trigonal calcium orthogermanate (P-3m1) by DFT-PBE (remark: doubtful: it includes the strain energy of another functional's geometry) -> ΔE_f -2.38 eV atom⁻¹
trigonal Au1 In1 Se2 (P3m1) by RPBE+D3 (remark: doubtful: it includes the strain energy of another functional's geometry) -> ΔE_f -0.21 eV atom⁻¹
monoclinic As1 Ba1 Ge1 Ni2 (C2/m), C2/m order with 56% unlike pairs by DFT-PBEsol -> ΔE_f -0.59 eV atom⁻¹
monoclinic Al3 N6 Sc2 Y1 (C2) by DFT-PBE (remark: doubtful: it includes the strain energy of another functional's geometry) -> ΔE_f -1.34 eV atom⁻¹
orthorhombic Pb3 Se2 Sn1 Te2 (Pmmm) by DFT-PBE (remark: doubtful: it includes the strain energy of another functional's geometry) -> ΔE_f -0.46 eV atom⁻¹
NbSiC2 (P3m1) by DFT-PBEsol -> ΔE_f 0.03 eV atom⁻¹
trigonal Ge2 Ni5 Pt3 Si2 (P3m1) by PET-OMat-S (machine-learned potential) -> ΔE_f -0.39 eV atom⁻¹
tetragonal Ag1 Fe1 Ni1 Pb1 (P4mm) by DFT-PBEsol -> ΔE_f 0.43 eV atom⁻¹
orthorhombic ordered PdGe0.5Si0.5 (Pmn21) by PET-OMat-S (machine-learned potential) -> ΔE_f -0.48 eV atom⁻¹
trigonal Cd3 H4 O5 (P-3m1) by rev-vdW-DF2 -> ΔE_f -1.10 eV atom⁻¹
Mo2CoNi2 (I4mm) by DFT-r2SCAN (remark: doubtful: it includes the strain energy of another functional's geometry) -> ΔE_f 0.12 eV atom⁻¹
rhombohedral yttrium scandate (R-3c) by DFT-PBEsol -> ΔE_f -3.57 eV atom⁻¹
cubic ordered Ba0.5Sr0.5ZrO3 (Fm-3m) by DFT (LDA) -> ΔE_f -3.64 eV atom⁻¹
TaTiW2 (P2/m) by AM05 (remark: doubtful: it includes the strain energy of another functional's geometry) -> ΔE_f -0.03 eV atom⁻¹
tetragonal Ba1 F4 Pb1 (P4/nmm) by PBE+D3(BJ) -> ΔE_f -3.13 eV atom⁻¹
rhombohedral ordered PdAl0.75Ga0.25 (R3) by DFT-PBE -> ΔE_f -0.84 eV atom⁻¹
LiLaV2O7 (I-4m2) by DFT-r2SCAN -> ΔE_f -2.87 eV atom⁻¹
α-NiS (P63/mmc) by MACE-MPA-0 (machine-learned potential) -> ΔE_f -0.27 eV atom⁻¹ [lab value: formation enthalpy = -92.8 kJ/mol (NiAs type, 298 K)]
hexagonal Bi1 Li1 Na2 O4 (P-6m2) by DFT-PBEsol (remark: doubtful: it includes the strain energy of another functional's geometry) -> ΔE_f -1.11 eV atom⁻¹
trigonal Li1 Se6 Ti3 (P-3m1) by rVV10 (remark: doubtful: it includes the strain energy of another functional's geometry) -> ΔE_f -1.12 eV atom⁻¹
hexagonal Hf2 O6 Pb1 Sr1 (P-6m2) by SevenNet-l3i5 (machine-learned potential) -> ΔE_f -2.56 eV atom⁻¹
orthorhombic Co1 Li2 Ni1 O4 (Imma), started as Imma (form 1) by DFT-PBE (remark: doubtful: it includes the strain energy of another functional's geometry) -> ΔE_f -1.35 eV atom⁻¹
rutile HfO2 (P42/mnm) by DFT-PBE -> ΔE_f -3.53 eV atom⁻¹ [lab value: HfO2 (phase not stated): formation enthalpy = -271 kcal/mol (298 K)]
SnGa (P63mc) by WC -> ΔE_f 0.15 eV atom⁻¹